First-principles data

| Compound | Case | Functional | Remark | Result |
|---|---|---|---|---|
| initially bare Cu(111), then modified (added O: 6.1 per nm²) | recoil ejection of Cu from the surface, kick along the outward normal to the Cu atom, which has 9 Cu-Cu and 1 Cu-O bonds to the surface and lies 1.13 Å below the highest atom, 0.66 nm² cell at 0 K, one trajectory after a recoil of 7.139 eV | r²SCAN molecular dynamics | - | potential energy change at 98.34 fs 4.42 eV; potential energy change at 122.34 fs 5.50 eV; potential energy change at 158.34 fs 5.83 eV |
| HCl-treated Si(110) (starting termination of one H per top Si, uptake of 2.4 HCl per nm²) | recoil ejection of Cl from the surface, PKA: Cl with 1 Cl–Si bond to the surface, depth from topmost atom: 1.01 Å, E_PKA = 9.322 eV, direction: outward normal, cell: 1.25 nm², temperature: 0 K, one trajectory | r²SCAN molecular dynamics | - | potential energy change at 61.87 fs 4.39 eV; potential energy change at 74.31 fs 4.97 eV; potential energy change at 89.17 fs 5.52 eV; potential energy change at 106.77 fs 5.90 eV; potential energy change at 126.57 fs 6.11 eV |
| initially bare Al(111), then modified (added Cl: 7.3 per nm²) | recoil ejection of AlCl from the surface, kick along the outward normal to the group fragment of 1 Al and 1 Cl as a whole with ligands that it shared with its neighbours, which has 8 Al-Al and 1 Cl-Al bonds to the surface and whose Al lies 5.72 Å below the highest atom, 0.83 nm² cell at 0 K, one trajectory after a recoil of 3.503 eV | r²SCAN molecular dynamics | - | potential energy change at 171.07 fs 2.29 eV; potential energy change at 221.72 fs 2.63 eV; potential energy change at 284.05 fs 2.63 eV; potential energy change at 346.38 fs 2.55 eV |
| AlN(0001) with 75% of a monolayer of F, counted per top Al atom | recoil ejection of AlF from the surface, AlF (bridging ligands included) given a 13.7 eV kick normal to and out of the surface, 3 Al-N and 1 F-Al bonds to the surface, Al lying 1.81 Å below the top atom, 1.00 nm² lateral cell, 0 K, one MD run | r²SCAN molecular dynamics | - | potential energy change at 104.63 fs 10.49 eV; potential energy change at 127.31 fs 9.82 eV; potential energy change at 163.78 fs 10.47 eV |
| substrate-free graphene | one impact of a neutral 15 eV Ar atom, perpendicular impact on a slab at 0 K, lateral offsets of 1.10 and 1.11 Å from two uppermost C atoms, depth positive below the highest host atom and negative above | r²SCAN molecular dynamics | one trajectory, not a mean | potential energy change at 86.9 fs 6.56 eV; potential energy change at 128.4 fs 6.69 eV |
| initially bare amorphous InGaZnO4, with O replaced by 2 F at 7.7 per nm² | recoil ejection of ZnF from the surface, kick along the outward normal to the group ZnF as a whole with ligands that it shared with its neighbours, which has 1 Zn-O, 3 Zn-F and 1 F-Ga bonds to the surface and whose Zn lies 1.01 Å below the highest atom, 1.16 nm² cell at 0 K, one trajectory after a recoil of 7.113 eV | r²SCAN molecular dynamics | may be off, as the trajectory didn't conserve energy well; a learned potential made the glass | potential energy change at 14.32 fs 0.92 eV; potential energy change at 28.79 fs 1.91 eV; potential energy change at 44.3 fs 2.69 eV; potential energy change at 61.71 fs 3.52 eV; potential energy change at 85.71 fs 4.35 eV; potential energy change at 112.61 fs 4.45 eV |
| aminated monoclinic HfO2(001), with 3.8 bridging NH2 and 3.8 bridging OH per nm², after adding 3.8 HF per nm² | one impact of a neutral 25 eV Ar atom, incident along the normal, on a line that passes 0.12 Å from F 0.3 Å above the top and 1.94 Å from Hf 0.8 Å below the top, slab at 0 K, depths below the host's highest atom, negative above it | r²SCAN molecular dynamics | the total energy wasn't well conserved; one trajectory, not a mean | potential energy change at 70 fs 16.96 eV; potential energy change at 110.5 fs 13.39 eV; potential energy change at 160 fs 12.18 eV; potential energy change at 184 fs 8.68 eV; potential energy change at 206.5 fs 8.52 eV; potential energy change at 251.5 fs 9.28 eV |
| bare p(2×2) buckled-dimer (100) surface of germanium modified by adding 1.6 bromine atoms per square nanometer | recoil ejection of GeBr from the surface, single 6.775 eV recoil event, entire GeBr fragment knocked perpendicularly away from the surface, initially held by 3 Ge–Ge bonds with its Ge atom 2.18 Å lower than the highest atom, lateral cell area 1.28 nm², 0 K | r²SCAN molecular dynamics | - | potential energy change at 20.48 fs 0.87 eV; potential energy change at 39.89 fs 2.17 eV; potential energy change at 61.03 fs 3.05 eV; potential energy change at 89.19 fs 3.72 eV; potential energy change at 120 fs 4.34 eV; potential energy change at 158.44 fs 4.59 eV |
| bare W(110) | one impact of a neutral 5 eV H atom, incident along the normal, on a line that passes 0.87 Å from W at the top and 0.84 Å from W 2.1 Å below the top, slab at 0 K, depths below the host's highest atom, negative above it | r²SCAN molecular dynamics | one trajectory, not a mean; leaves out the loss to the electrons, which may be larger | potential energy change at 9.5 fs -1.22 eV; potential energy change at 11.5 fs 0.26 eV; potential energy change at 16.7 fs -2.16 eV; potential energy change at 21.9 fs -1.36 eV; potential energy change at 29.7 fs -0.22 eV; potential energy change at 35.8 fs -0.05 eV |
| MgO(100) slab, bare before O was replaced by 2 F at 2.8 per nm² | recoil ejection of Mg from the surface, 16.22 eV Mg recoil perpendicular to and away from the surface, outermost site, 4 Mg–F surface bonds, cell area 1.41 nm², 0 K, one run | r²SCAN molecular dynamics | - | potential energy change at 46.64 fs 12.05 eV; potential energy change at 56.58 fs 12.26 eV |
| hydrogen-terminated Si0.5Ge0.5 (100) in the 2×1 reconstruction with singly capped dimer atoms | one impact of a neutral 25 eV Ar atom, polar angle 0°, aim 0.1 Å from highest Si, trajectory clearing H at 1.4 Å above the top by 0.50 Å and Si at the top by 0.10 Å, T_slab = 0 K, depth origin at the host's highest atom, positive downward | r²SCAN molecular dynamics | one trajectory, not a mean | potential energy change at 446.6 fs 11.61 eV |
| hydroxylated anatase TiO2(001), with 4.7 terminal OH per nm² | recoil ejection of H from the surface, outermost H atom with 1 H-O bond to the surface, 5.955 eV recoil along the outward surface normal, 1.28 nm² cell, 0 K, single trajectory | r²SCAN molecular dynamics | - | potential energy change at 1.71 fs 2.14 eV; potential energy change at 4.1 fs 4.28 eV; potential energy change at 8.46 fs 5.13 eV; potential energy change at 15.19 fs 5.33 eV |